DFT results

We ran PBE on CaF2 (Fm-3m) and found that its conduction-band effective mass is 0.55 m₀.

We ran PBEsol on cubic H$_{3}$Mg$_{3}$Sb (Pm$\bar{3}$m, No. 221) and found that its conduction-band effective mass is 0.23 m₀.